When an Al-for-Zr substitution next to an interstitial H atom (Al_{Zr}–H_{i}) in monoclinic ZrO2 (space group P21/c) (charge -1, spin 1/2, about C1 symmetry, nucleus: H with 1 O at 0.97 Å, part of the defect, 2.6 Å from the atom with the most spin) is calculated with r2SCAN on HSE06 geometries (remark: this charge is never the stable one), the isotropic component of the ¹H hyperfine tensor is 3.09 MHz, the axial component b of the ¹H hyperfine tensor (with A∥ = a + 2b) is 1.90 MHz and the Voronoi spin population of the atom is 0.007 electrons.
We ran harmonic transition-state theory on optB88-vdW//rev-vdW-DF2 on the reaction MoO2(acac)2* → MoO2(acac)* + acac* on Mo(110) precovered with 14.3 Al per nm² (1.75 nm² cell, acac: acetylacetonate) (remark: the same calculation in rev-vdW-DF2 missed its lab check on clean surfaces' barriers; the barrier may be too high, as the path starts above the reactants' lowest state; a lower path, on which other bonds change too, may exist; only an estimate, as no saddle converged; may be too fast, as any rise to the separated fragments isn't counted; further bonds break past the saddle) and found that its log10 kf(200 °C) in s⁻¹ is -3.7, its log10 kf(300 °C) in s⁻¹ is -0.6, its log10 kf(400 °C) in s⁻¹ is 1.6 and its log10 of the fraction of gas-phase collisions with the surface that lead to reaction at 300 °C is 0.0.
When a B-for-C substitution next to an interstitial H atom (B_{C}–H_{i}) in 3C-SiC (space group F-43m) (3C polytype, charge 0, C2v symmetry, atom: the defect's H, with 1 B and 2 Si as neighbours) is calculated with DFT (r2SCAN), the Einstein frequency along the stiffest axis (all other atoms fixed) is 2487 cm^-1, the second-highest vibrational wavenumber from the single-atom partial Hessian (all other atoms frozen) is 1522 cm^-1 and the Einstein wavenumber along the softest principal axis (all other atoms fixed) is 326 cm^-1.
We ran PBEsol ΔSCF on r2SCAN+rVV10 geometries on a C atom (in C2H5; bonded to 3 H and C) of reacted AlEt3 (split into C4H10AlF (with F from the slab, on F) and C2H5 (on Si)) on (0001)-oriented β-Si3N4 with 6.0 F per nm² and 6.0 NH per nm² (areal coverage of 0.67 per square nanometer) (remark: not checked against measurements; other products may be lower) and found that its carbon 1s core-electron binding energy shift (ΔCEBE) relative to the C site bonded to 3 H and one C in gaseous Al(C2H5)3 is -0.16 eV.
We ran ωB97X-D3(BJ) on the gas-phase adduct of Ta(NH2)3Br2 with NH3 preceding protonolysis to Ta(NH2)4Br and HBr (singlet spin state) and found that its entropy with respect to the infinitely separated reactants (298 K, 1 bar) is -141.8 J/(mol K) and its sum of Hirshfeld charges on the atoms of the first reactant is -0.24 e.
We ran hybrid DFT (HSE06) on an interstitial Ar atom (Ar_{i}) in Al7BN8 (space group Cm) (alloy with ordered site occupancies) (remark: the guest may have taken a host atom's site) and found that its nearest-neighbour distance dNN of Ar (neighbour: Al), charge +3 is 2.39 Å and its nearest-neighbour distance dNN of Ar (neighbour: Al), charge +2 is 2.44 Å.
When vanadium-doped SiGe (F-43m) with a dopant concentration of 7.3×10²⁰ atoms/cm³ (3.12% of the germanium replaced) (periodically doped ordered alloy, neutral impurities, r2SCAN cell parameters from before doping, excluding SOC) is calculated with HSE06 on r2SCAN geometries (remark: not checked against measurements), the penetration of the Fermi level into the valence band of the impurity-free host with as many holes in a uniform negative background is 0.295 eV.
We ran r2SCAN with HSE06 band edges on a B-for-O substitution (B_{O}) in alpha-Al2O3 (under the most favourable growth conditions for the dopant, Δμ_B = -0.09 eV and Δμ_O = -5.51 eV relative to the elemental phases) (remark: not checked against measurements) and found that its formation energy at the VBM for charge state +3 is -6.78 eV.
When a Mo atom (bonded to O and 4 Cl, and to N and Ta of the surface) of intact adsorbed MoOCl4 on adsorbate-free cubic-phase TaN(100) with structural distortion (areal coverage of 0.65 per square nanometer) is calculated with r2SCAN ΔSCF on r2SCAN+rVV10 geometries (remark: not checked against measurements; the thin slab distorts; the surface is metastable, as it has a lower form; partly dissociated, with a bond stretched by over 18%; the slab is probably too thin, so it may be 0.4 eV off; at best metastable, as a reacted form is lower; less sure for a transition metal in a compound), the Mo 3d5/2 CLS after adding the surface's pre-adsorption work function (ref. Mo bonded to O and 4 Cl in MoOCl4 gas) is -8.40 eV, the initial-state part of the Mo 3d5/2 shift (relative to Mo bonded to O and 4 Cl in gaseous MoOCl4, after adding the adsorbate-free surface's work function) is -4.99 eV and the final-state (screening) part of the Mo 3d5/2 shift (relative to Mo bonded to O and 4 Cl in gaseous MoOCl4, after adding the adsorbate-free surface's work function) is -3.41 eV.
When SiH2Cl2* → SiHCl2* + H* on O-precovered, Si-terminated tetragonal WSi2(112) (12.9 O/nm²) (periodic surface cell of 1.24 square nanometres) is calculated with r2SCAN+rVV10//rev-vdW-DF2 (remark: the same calculation in rev-vdW-DF2 missed its lab check on clean surfaces' barriers; the surface itself rearranges; the barrier may be too high, as the path starts above the reactants' lowest state; the layer rearranges into a higher form than its reference, and a lower one may exist; may include a further rebuilding of the surface), the Ea from the adsorbed reactant is 1.98 eV and the reverse barrier referenced to the products adsorbed separately is 2.40 eV.
When aqueous-phase oxidation by H2SO5 of the Si-H bond in silicon modeled as a Si(SiH3)F2-H cluster (microsolvated by 3 additional waters, 1 M etchant with its components preassociated, oxidation via a stepwise route) is calculated with B3LYP-D4/C-PCM (remark: this method missed its lab check), the Gibbs free energy increase at 25 °C between the two points that define the ωB97M-V barrier is 80.3 kJ/mol.
We ran rev-vdW-DF2//r2SCAN+rVV10 on the reaction Zn* + 2 F* + 2 PEt3(g) → Zn vacancy + ZnF2(PEt3)2(g) at a top Zn atom (originally bonded to 5 F) on ZnF2(110) surface (in-plane supercell area: 1.65 nm2) (remark: not checked against measurements) and found that its overall reaction energy, normalised to the number of atoms removed is 1.08 eV.
We ran r2SCAN+rVV10//rev-vdW-DF2 on the reaction Zr(CH3O)(MeCp)2(CH3)* → Zr(CH3O)(MeCp)(CH3)* + (MeCp)* on Al-terminated D023-ZrAl3(110) (remark: the same calculation in rev-vdW-DF2 missed its lab check; the saddle is mainly another motion than the bond's breaking) and found that its Ea from the adsorbed reactant is 0.91 eV and its transition-state energy referenced to the vapor-phase reactant is -0.51 eV.
We ran DFT (r2SCAN) on an O atom (bonded to 1 In and 3 Zn; 3.07 Å from the defect) at an O vacancy holding two H (charge +2; as one H on metal and a hydroxyl; the missing O was bonded to 2 In and 2 Zn; nearest metals In at 2.1 Å, Zn at 2.1 Å, Zn at 2.4 Å, In at 2.8 Å and Zn at 3.0 Å) in amorphous indium zinc oxide with an atomic In:Zn ratio of 1:2 (remark: such values missed their lab check; a learned potential made the glass) and found that its ¹⁷O quadrupole coupling constant (C_Q) is -2.71 MHz and its electric-field-gradient (EFG) asymmetry η is 0.70.
When an O atom (neighbours Ga at 1.75 Å (which has 3 O), Ga at 1.81 Å (4 O); 2.66 Å from the defect) at an O vacancy (charge +2; the missing O was bonded to 3 Ga; nearest metals Ga at 2.4 Å, Ga at 2.5 Å, Ga at 2.7 Å, Ga at 3.1 Å and Ga at 3.7 Å) in Ga2O3 in the amorphous state is calculated with r2SCAN with half a core hole (remark: such values missed their lab check; a learned potential made the glass; includes a lasting rearrangement of the glass), the O K-edge absorption onset shift relative to the same atom without the defect is -2.34 eV and the shift in the center of gravity of the O K-edge absorption relative to the same atom without the defect is -0.62 eV.
We ran HSE06 (relaxed in HSE06) on an O vacancy holding one H in amorphous In-W oxide (In:W = 14:1) (mean over sites) (remark: a learned potential made the glass; not checked against measurements; leaves out levels buried in the valence band, so may be too shallow; some of its traps are shallow in r2SCAN, and may ionise in a larger cell) and found that its EKS − E_CBM for the filled defect level, q = -1 is -0.70 eV.
When an O atom (bonded to 1 In and 3 Zn; 3.67 Å from the defect) at interstitial H (charge -1; as H on metal; nearest metals In at 1.8 Å, Ga at 1.9 Å, Zn at 2.5 Å, Zn at 3.2 Å and In at 3.3 Å) in non-crystalline In–Ga–Zn oxide with [In]:[Ga]:[Zn] = 2:1:3 is calculated with DFT (r2SCAN) (remark: not checked against measurements; a learned potential made the glass; usually not the lowest form at this charge; includes a lasting rearrangement of the glass; without the cell's charged background, about 0.2 eV higher per unit of positive charge; with the core hole its sign may differ), the initial-state O 1s core-level binding energy shift relative to the O average in the defect-free film is 0.52 eV and the defect-induced initial-state shift in the O 1s binding energy of the same atom is -0.01 eV.
When a Si dangling bond (backed by three C) with B in place of the Si near the interface of nitrided SiO2 on the polar faces of 4H-SiC (depth 0.7 Å into 4H-SiC measured from interface 1, the (0001) Si face of 4H-SiC facing nitrided SiO2) is calculated with DFT (r2SCAN) (remark: one site in one model; shallow levels aren't counted), the charge state stable throughout the bandgap of 4H-SiC is 0.00 e.
We ran DFT (r2SCAN) on an Ir atom dissolved interstitially in amorphous Zn2SiO4 (q = +2 e, Fermi level in mid-gap, arithmetic mean over the global-minimum sites of the cells) (remark: not checked against measurements; a learned potential made the glass) and found that its solution energy relative to bulk Ir is 2.20 eV and its dissolution energy with respect to a free Ir atom is -4.91 eV.
When the dissociation of adsorbed SiH2I2 into adsorbed SiHI2 and H on the Cl-covered, Si-terminated NiSi2(111) surface (8.7 Cl nm⁻²) (periodic surface cell of 1.15 square nanometres) is calculated with harmonic transition-state theory on RPBE//rev-vdW-DF2 (remark: the surface itself rearranges; an adsorbed state may be short-lived; the layer rearranges into a higher form than its reference, and a lower one may exist), the log10 kb (s⁻¹ per site, unit coverages) at 300 °C is 2.4.
When a Ga atom (neighbours O at 1.80, 1.83, 1.86 and 2.05 Å; nearest metal In at 3.02 Å; 2.29 Å from the defect) at an O vacancy (charge +2; the missing O was bonded to 1 In and 2 Ga; nearest metals Ga at 1.7 Å, Ga at 2.3 Å, In at 2.5 Å, Ga at 3.0 Å and Ga at 3.2 Å) in amorphous indium gallium oxide with an atomic In:Ga ratio of 1:5 is calculated with LAK ΔSCF on r2SCAN geometries (remark: not checked against measurements; a learned potential made the glass; without the cell's charged background, about 0.2 eV higher per unit of positive charge), the Ga 2p XPS binding energy shift vs. the mean over Ga atoms in the defect-free film is 0.09 eV.
We ran hybrid DFT (HSE06) on a V_O filled by one H in amorphous In-Sc-O, In:Sc = 5:1 (average over sites) (remark: a learned potential made the glass; not checked against measurements; leaves out levels buried in the valence band, so may be too shallow; some of its traps are shallow in r2SCAN, and may ionise in a larger cell) and found that its EKS − E_CBM for the filled defect level, q = -1 is -0.95 eV.
We ran DFT (PBEsol) on randomly placed Ga atoms on Al sites in CuAl2 (space group I4/mcm) (6.2 per 100 lattice sites, or 9% of the Al sites) and found that its shortest Ga–Ga distance is 2.65 Å, its smallest separation between any gallium atom and its nearest copper neighbour is 2.55 Å, its smallest separation between any gallium atom and its nearest aluminum neighbour is 2.65 Å, its shortest Cu–Cu distance is 2.40 Å, its smallest separation between any copper atom and its nearest aluminum neighbour is 2.53 Å and its shortest Al–Al distance is 2.69 Å.
When the recoil ejection of Si2HF3 from the surface of H-terminated Si(111) (one H per surface Si) after addition of 2.6 HF per nm² (center-of-mass impulse on Si2HF3 along the outward normal, with its Si atom 2.96 Å below the highest atom and 2 Si-Si bonds to the substrate, cell area 1.15 nm², T = 0 K) is calculated with r2SCAN molecular dynamics (remark: not checked against measurements), the estimated outward kinetic energy of the ejected Si2HF3 after a recoil of 17.82 eV is 10.25 eV.
We ran HSE06//r2SCAN+rVV10 on the reaction HF(g) → F(surface) + 1/2 H2(g) on F adsorbed on clean GaN(10-10), coverage 8.1 nm⁻² (in-plane supercell area: 0.99 nm2) (remark: not checked against measurements; a rebuilt layer, which a real surface needn't reach) and found that its ΔEr averaged over coverage from 0 to this value is -0.53 eV.
When tetragonal (P42/nmc) Hf0.5Zr0.5O2 with Y on 6.25% of the cation sites and P on 6.25% of the cation sites (stress-free, one quasi-random Hf14Zr14Y2P2O64 cell) is calculated with hybrid DFT (HSE06) (remark: not checked against measurements; the tetragonal cell is distorted, and is tetragonal only on average), the minimum pseudocubic lattice parameter is 5.083 Å, the intermediate edge length of the pseudocubic cell is 5.115 Å and the max(apc, bpc, cpc) is 5.193 Å.
When a P-on-In antisite next to a P-on-In antisite (P_{In}–P_{In}) in ZB InP (lowest-energy structure taken separately for each charge) is calculated with DFT (r2SCAN), the ΔV_rel (q = +2, EF = EV) is -27.0 Å³, the relaxation volume (charge state +2, electron reservoir at the CBM) is 0.3 Å³, the lowest (most negative or least positive) strain derivative of the formation energy among defect orientations, (001) biaxial tension, charge state +2, Fermi level at the valence band maximum is -12 meV/%, the upper bound over defect orientations of the formation energy change per unit tensile biaxial strain in the (001) plane, charge +2, Fermi level at VBM is 163 meV/%, the strain sensitivity of the defect formation energy under [110] uniaxial tensile stress, signed minimum over orientations (q = +2, Fermi level at VBM) is -100 meV/% and the strain coefficient of the formation energy (tension positive) for uniaxial loading along [110] with free lateral relaxation, most positive over orientations, charge +2, Fermi level at EV is 97 meV/%.
When one Ir adatom at the triangular-microfaceted B step of the Re(0001) surface is calculated with r2SCAN+rVV10 (remark: this method missed its lab check on barriers), the terrace hopping barrier, upper terrace is 0.636 eV, the barrier to adatom hopping along the ascending step edge, on the lower terrace side is 0.798 eV, the activation energy for hopping down over the step edge, starting at the upper edge is 0.506 eV, the EES (hopping), descent saddle relative to terrace saddle is -0.027 eV, the step-down diffusion barrier via atomic exchange, relative to the upper-edge site is 0.526 eV and the step-edge (Ehrlich–Schwoebel) barrier for interlayer exchange, descent saddle minus terrace saddle is -0.007 eV.
We ran HSE06 on r2SCAN+rVV10 geometries on a 4-layer stack of WSi2N4 in AbBcBbA BcCaCcB CaAbAaC BcCaCcB stacking (stacking listed bottom to top, anions in uppercase) (remark: not checked against measurements) and found that its computed band gap is 2.46 eV.
We ran harmonic transition-state theory on optB88-vdW//rev-vdW-DF2 on hydrogen loss from adsorbed C2H2 (C2H2* → CHC* + H*) on the Mo/Si-terminated (110) slab of tetragonal MoSi2 (remark: the same calculation in rev-vdW-DF2 missed its lab check on barriers) and found that its log10 kf(200 °C) in s⁻¹ is -4.9, its log10 kf(300 °C) in s⁻¹ is -1.6, its log10 kf(400 °C) in s⁻¹ is 0.7, its log10 kb (s⁻¹ per site, unit coverages) at 300 °C is 5.7 and its log10 of the fraction of gas-phase collisions with the surface that lead to reaction at 300 °C is 0.0.
When the etch step *InCl2 + HCl(g) → *InCl2-Cl + H (on 1 O) (HCl splitting its H-Cl bond; once the site has reacted with 2 HCl) on clean (111) face of In2O3 in the bixbyite structure (lateral cell size: 1.78 nm²) is calculated with rev-vdW-DF2//r2SCAN+rVV10 (remark: not checked against measurements; the reference surface relaxed to a lower form), the pre-reaction adsorption energy (negative = favorable) is -0.53 eV.
When the reaction AlCl3 → AlCl2* + Cl* (dissociative adsorption) on bare anatase TiO2(101) (computational cell spanning 1.16 nm^2) is calculated with transition-state theory on r2SCAN+rVV10 (remark: this method missed its lab check on barriers), the log10(k/s⁻¹) from the adsorbed state at 100 °C is -0.7, the log10(k/s⁻¹) from the adsorbed state at 200 °C is 2.1, the log10(k/s⁻¹) from the adsorbed state at 300 °C is 3.9 and the log10(k/s⁻¹) from the adsorbed state at 400 °C is 5.2.